Simulation summary

## amorphous Ga-Zn oxide (Ga:Zn = 1:5), Zn atom (bonded to 4 O; 2.32 Å from the defect) at interstitial H (charge -1; as a hydroxyl; nearest metals Zn at 2.3 Å, Zn at 2.3 Å, Ga at 2.4 Å, Zn at 2.4 Å and Zn at 2.6 Å)
HSE06 on r2SCAN geometries results
remark: such values missed their lab check; a learned potential made the glass; it may ionize in a larger cell; metals trap two of the electrons, and in HSE06 such forms are almost never as stable as charge +1
⁶⁷Zn quadrupole coupling C_Q (eQV_zz/h): 17.6 MHz

## F-terminated monoclinic HfO<sub>2</sub>(001) (7.6 bridging F/nm²), surface Hf atom (bonded to 4 O and 2 F, and to C of the adsorbate; 1.0 Å below the adsorbate-free surface's top heavy atom) beside intact adsorbed C2H4, at a coverage of 0.95/nm²
HSE06 ΔSCF on r2SCAN+rVV10 geometries results
remark: its lab check passed, but had no case like this; one of several forms of this termination; the surface is metastable, as it has a lower form; its calibration, in a metal, may not carry over; less sure for a transition metal in a compound
Hf 4f7/2 BE (vs. E<sub>vac</sub> of the adsorbate-free surface, one-point calibration to experiment): 22.76 eV

## transition state for the gas-phase ligand-exchange reaction Mo(CH<sub>3</sub>)<sub>3</sub>F<sub>3</sub> + Al(CH<sub>3</sub>)<sub>3</sub> → Mo(CH<sub>3</sub>)<sub>4</sub>F<sub>2</sub> + Al(CH<sub>3</sub>)<sub>2</sub>F, step 2 of 2 on the singlet surface
ωB97X-D3(BJ) results
magnitude of the imaginary vibrational frequency: 80 cm-1
Hirshfeld charge of the first reactant fragment: -0.14 e

## Ti on the Mo site at the coincidence interface between tetragonal MoSi<sub>2</sub>(110) and N-terminated TiN(111), most stable site, solute coverage 1 atom per 0.71 nm², 4:9 coincidence cell, 0.1° rotation, TiN strained 0.9% and 0.6%
DFT (r2SCAN) results
remark: an idealized interface, with no sites tried inside the TiN
solute-to-nearest-N distance for the Ti solute: 2.08 Å
solute-to-nearest-Si distance for the Ti solute: 2.49 Å
closest Ti-Ti separation at the solute atom: 2.72 Å
Bader charge of solute Ti: 1.59 e
Hirshfeld-partitioned magnetic moment of solute Ti: 0.00 μ_B
Voronoi volume of the Ti solute: 13.3 Å3

## missing oxygen atom in amorphous In-Ga oxide with an In-to-Ga atomic ratio of 1:5, simulation cell of 180 atoms, sample ID 7
r2SCAN + transition-state theory results
remark: a learned potential made the glass; not checked against measurements
log₁₀(D / cm² s⁻¹) in charge state +2 at 100 °C: -20.3
log₁₀(D / cm² s⁻¹) in charge state +2 at 200 °C: -16.7
log₁₀(D / cm² s⁻¹) in charge state +2 at 300 °C: -14.3

## gaseous SiMe3(SMe), name: (methanethiolato)trimethylsilane
binary-encounter-Bethe (BEB) theory on G0W0 levels//ωB97X-D3(BJ) results
remark: this method missed its lab check
maximum total ionisation cross section by electron impact: 20.5 Å²

## AlH(CH<sub>3</sub>)<sub>2</sub>* dissociation into Al(CH<sub>3</sub>)<sub>2</sub>* and H* on Al-terminated Al<sub>3</sub>Ta(110) with 8.6 preadsorbed Cl atoms per nm², 1.4 nm² surface supercell
harmonic transition-state theory on rev-vdW-DF2 results
remark: this method missed its lab check on clean surfaces' barriers; the layer has a lower arrangement that the search missed; the surface itself rearranges; counts from the reactant's rearranged layer; may include a further rebuilding of the surface; the barrier may be too low, as DFT didn't follow the whole path
log10(s<sub>r</sub>) at 300 °C, with s<sub>r</sub> the reactive sticking coefficient without blocking by the layer: 0.0

## three-step thermal ALD cycle (Ni(iPr-amd)2 / Al(CH<sub>3</sub>)<sub>3</sub> / H<sub>2</sub>) depositing NiAl on Al-terminated NiAl(100), doses: 10 Pa for 2 s then 100 Pa for 10 s then 100 Pa for 10 s, with 5 s purges, iPr-amd: N,N'-diisopropylacetamidinate
a mean-field microkinetic model on rev-vdW-DF2 (worse than guessing on published processes) results
remark: this model missed its lab check; the model has no sink for the precursor's carbon, so any that stays limits growth; the cycles deposit an excess of the co-reactant's metal, with solid AlN favoured; the co-reactant alone keeps depositing its own metal
net Al gain per ALD cycle at a substrate temperature of 400 °C: 3.9 atoms/nm²
net Ni gain per ALD cycle at a substrate temperature of 400 °C: 0.00 atoms/nm²

## Ar at the coincidence interface of Mo(001) with TiN(001), one solute atom per 0.79 nm², matched at 8:9 surface cells, rotated by 45°, TiN strained by -0.7% and -0.7%
DFT (PBEsol) results
remark: the same calculation in r2SCAN missed its lab check; an idealized interface, with no sites tried inside the TiN; a lower, rearranged form isn't counted
solute-induced change in the work of separation per solute atom in the Rice-Wang model, solute on the TiN side after fracture (negative = embrittling): -4.58 eV

## amorphous 2:1:3 indium-gallium-zinc oxide, In atom (neighbours O at 2.11, 2.14, 2.18, 2.18, 2.43 and 2.58 Å; nearest metal Zn at 3.20 Å; 2.19 Å from the defect) at an O vacancy (charge +2; the missing O was bonded to 3 In and 1 Zn; nearest metals In at 2.2 Å, Zn at 2.4 Å, In at 2.4 Å, In at 2.5 Å and Zn at 2.8 Å)
DFT (r2SCAN) results
remark: such values missed their lab check, which had only other elements; a learned potential made the glass
indium-115 quadrupolar coupling C_Q: 120 MHz
quadrupolar asymmetry parameter η<sub>Q</sub>: 0.53

## HfSi<sub>2</sub> (Cmcm, no. 63)
PBEsol + non-self-consistent spin-orbit coupling on rescaled r2SCAN geometries results
remark: not checked against measurements
bulk ballistic conductance per unit area along [100] at room temperature: 0.369 ×10¹⁵ S/m²

## a-In-Ga-O (cation ratio In:Ga = 2:1), Ga atom (bonded to 5 O at 1.87 to 2.03 Å), pristine, quenched model 5
LAK on r2SCAN geometries results
remark: such values missed their lab check; a learned potential made the glass
⁷¹Ga NMR quadrupolar coupling parameter C_Q: -20.2 MHz

## GaAlAs<sub>2</sub>:Mg (P-4m2, 12.5% of Ga sites, [Mg] = 1.4×10²¹ cm⁻³), ordered alloy host at its undoped r2SCAN lattice constants, with a periodic neutral impurity array
DFT (r2SCAN) results
remark: not checked against measurements
SOC-induced change in E<sub>VBM</sub> − E<sub>F</sub> (undoped host, rigid-band approximation, same hole concentration): 0.094 eV

## freestanding Hf<sub>0.5</sub>Zr<sub>0.5</sub>O<sub>2</sub> membrane with (001) faces and 6 cation layers, derived from the monoclinic P21/c polymorph, Hf and Zr in alternate planes, 2×1 cell, bare, doped with 1 Ta for Hf and 1 N for O per 53 Å² cell, dopants in the outermost cation layer at the face with the lower vacuum level before doping
r2SCAN on r2SCAN+rVV10 geometries results
remark: not checked against measurements
Ta solution energy with monoclinic TaON as source and monoclinic HfO<sub>2</sub> as sink: -0.157 eV per Ta
dopant-induced change in the vacuum energy difference across the slab (surface with higher E<sub>vac</sub> before doping minus the opposite surface): 0.38 eV

## amorphous 1:1:2 indium-gallium-zinc oxide, O atom (bonded to 1 In, 1 Ga and 2 Zn; to 1 In, 1 Ga and 1 Zn without the defect; 3.77 Å from the defect) at interstitial H (charge -1; as a hydroxyl; nearest metals Zn at 2.5 Å, Zn at 2.6 Å, Zn at 2.6 Å, Zn at 2.6 Å and In at 2.7 Å)
DFT (r2SCAN) results
remark: not checked against measurements; a learned potential made the glass; it may ionize in a larger cell; metals trap two of the electrons, and in HSE06 such forms are almost never as stable as charge +1; includes a lasting rearrangement of the glass; without the cell's charged background, about 0.2 eV higher per unit of positive charge; with the core hole its sign may differ
O 1s binding energy shift without final-state effects, relative to the O average in the defect-free film: 0.01 eV
initial-state O 1s core-level binding energy shift relative to the same atom in the defect-free structure: 0.23 eV

## interstitial W atom in organosilicate glass (SiCOH) with 25% CH<sub>2</sub> bridges, total cell charge +3, mean over cells of the lowest-energy site
DFT (r2SCAN) results
remark: this method missed its lab check; the glass is a bond-switching model
minimum interatomic distance to W: 2.11 Å

## Ge(111), with one H on each top Ge atom, etch step (*Ge)GeHF2 + HCl(g) → *GeH + GeHClF2(g) (HCl breaking the last Ge-Ge back bond), 1.25 nm² cell
HSE06-D3(BJ)//r2SCAN+rVV10 with a ωB97M-V cluster correction results
remark: not checked against measurements
reactant adsorption energy (negative if bound): -0.26 eV
reaction energy ΔE<sub>r</sub> (free reactants → free products): 0.04 eV
relative energy of the adsorbed product state (separated reactants = 0): -0.20 eV
desorption energy of the gas-phase product: 0.23 eV

## clean α-Al<sub>2</sub>O<sub>3</sub>(0001), Br atom (bonded to Br, and to Al of the surface) of intact adsorbed Br2, at a coverage of 0.73/nm²
r2SCAN+rVV10 results
r(Br-Br): 2.36 Å
Br–Al bond length to the surface: 2.51 Å
height above the topmost non-hydrogen atom of the adsorbate-free surface: 2.3 Å

## rock salt AlN with P on 2.08% of the anion sites, stress-free, Al48PN47 cell
DFT (r2SCAN) results
remark: the same calculation in r2SCAN+rVV10 missed its lab check
energy relative to the wurtzite-type (B4) structure: 391.1 meV per formula unit

## bare GaN(10-10), ordered monolayer of the thiol C2H6S (R-SH → RS* + H*, R = ethyl, H* on a surface anion)
rev-vdW-DF2 results
remark: not checked against measurements; a small difference, which magnifies errors
ΔE<sub>rxn</sub> per additional molecule for a coverage change from 2.43 to 3.04 nm⁻² (exothermic if negative): -2.9 eV
ΔE<sub>rxn</sub> per additional molecule for a coverage change from 3.04 to 4.06 nm⁻² (exothermic if negative): -2.7 eV

## tetragonal (P42/nmc) Hf0.75Zr0.25O2 with uncompensated vacancies on 6.25% of the O sites, stress-free, one quasi-random Hf24Zr8O60 cell
HSE06 on r2SCAN+rVV10 geometries results
remark: the same calculation in r2SCAN+rVV10 missed its lab check
relative energy with respect to the ferroelectric Pca2_1 phase: 47.0 meV per formula unit

## Si<sub>2</sub>Cl<sub>6</sub>* on bixbyite Y<sub>2</sub>O<sub>3</sub>(111) fluorinated with 3.1 bridging F per nm², not dissociated, surface concentration 0.52E14 cm-2
ωB97M-V//r2SCAN+rVV10 results
remark: not checked against measurements; at best metastable, as a reacted form is lower in r2SCAN+rVV10
E<sub>ads</sub> (negative for stable adsorption): -2.49 eV

## a-In-Zn-O (cation ratio In:Zn = 1:1), Zn atom (bonded to 4 O; 3.58 Å from the defect) at an O vacancy (charge +2; the missing O was bonded to 2 In and 2 Zn; nearest metals In at 2.1 Å, In at 2.2 Å, Zn at 2.4 Å, Zn at 2.7 Å and Zn at 3.3 Å)
LAK on r2SCAN geometries results
remark: such values missed their lab check; a learned potential made the glass
⁶⁷Zn quadrupole coupling C_Q (eQV_zz/h): 25.0 MHz

## Mg on Ga's site with added H near the interface of pseudomorphic Al0.25Ga0.75N on GaN(0001), 3.7 Å into the GaN from interface 1, the Ga face, (0001), of GaN against Al0.25Ga0.75N
HISS results
remark: one site in one model; not checked against measurements
ΔE(passivation) with H<sub>2</sub> molecules as the source or sink of atoms, for ε<sub>F</sub> at midgap in GaN (negative values exothermic): -0.07 eV

## amorphous 10:1:1 indium-gallium-zinc oxide, O atom (of a hydroxyl; neighbours In at 2.15 Å (which has 5 O), In at 2.16 Å (5 O), In at 2.33 Å (6 O); H at 0.968 Å; 0.97 Å from the defect) at interstitial H (charge +1; as a hydroxyl; nearest metals In at 2.7 Å, In at 2.7 Å, In at 2.9 Å, Zn at 3.1 Å and In at 3.1 Å)
r2SCAN with half a core hole results
remark: such values missed their lab check; a learned potential made the glass
oxygen K-edge absorption threshold shift ΔE relative to the same atom in the absence of the defect: 2.69 eV
O K-edge absorption centroid shift relative to the same atom without the defect: 1.48 eV

## the reactant complex of the gas-phase silylation GaF3 + Si2Cl6 → Ga(SiCl3)F2 + SiCl3F, singlet
ωB97M-V//ωB97X-D3(BJ) results
remark: not checked against measurements
H(298 K) − ΣH(free reactants, 298 K): -50.6 kJ/mol

## cubic CdTe, point defect Cr<sub>Cd</sub>
DD-RSH-CAM results
remark: may be too deep; this method missed its lab check on levels
emission bandwidth at room temperature for hole capture by a center of charge -1: 0.22 eV

## reaction Rh(EtCp)(cod)* + O* → Rh(cyclo[CH2CH2CHCHCH2CHCHCH])(EtCp)* + OH* on Rh(211) precovered with 7.9 O per nm², 1.78 nm² cell, cod: 1,5-cyclooctadiene
rev-vdW-DF2 results
remark: the layer rearranges into a higher form than its reference, and a lower one may exist
C–H distance in the transition state, breaking bond: 1.33 Å
d(H–O) at the transition state for the incipient bond: 1.28 Å
rigid-slab imaginary frequency at the first-order saddle point, given as a positive number: 1450 cm-1
transition-state net Bader charge of the adsorbate: 0.06 e
ΔZPE‡ (forward): -0.17 eV

## OH-terminated α-cristobalite SiO<sub>2</sub>(101) with 4.9 single Si-OH groups per nm², band of the Zr-O stretch of OH bonded to Zr (the higher in wavenumber of 2 such; one mode per cell) at the reacting site before the step Zr-O-H* + Hf(NMe2)4 → Zr-O-Hf(NMe2)3* + HNMe2 (earlier: ZrCl4 binds at O-H and loses Cl as HCl, then H2O replaces the grafted group's Cl with OH, releasing HCl (three times)), 1.6 nm² supercell
rev-vdW-DF2 results
remark: not checked against measurements; less sure, as it couples to atoms that were held
IR band intensity per simulation cell (electric field along the surface normal): 67 km/mol

## isolated W adatom on 2 ML of pseudomorphic Zn on Cu(111)
r2SCAN+rVV10 results
remark: functionals disagree on its spin; the added element's arrangement is assumed
nearest Zn neighbor distance in the transition-state geometry of the most favorable hop: 2.58 Å
height above the topmost atom of the clean surface at the saddle point of the lowest-barrier hop: 1.90 Å
Bader charge at the saddle point of the lowest-barrier hop: 0.06 e
absolute value of the Hirshfeld-projected spin moment on the adatom, easiest-hop TS: 3.18 μ_B

## HfB<sub>2</sub> (P6/mmm, no. 191), interstitial W diffusion
PBEsol on r2SCAN geometries results
remark: not checked against measurements; a lower path may be missing
in-plane migration barrier, (001) plane: 2.21 eV
upper bound on the migration barrier for three-dimensional diffusion: 2.61 eV
E<sub>m</sub> for the direct interstitial mechanism, solute never residing on a host site: 1.85 eV

## reactant complex of the gas-phase protolysis Co(tmeda)Cl2 + H2O2 → Co(tmeda)(OOH)Cl + HCl, quartet; tmeda: tetramethylethylenediamine
PBE0-D3(BJ)//ωB97X-D3(BJ) results
remark: not checked against measurements
H(298 K) − ΣH(free reactants, 298 K): -60.7 kJ/mol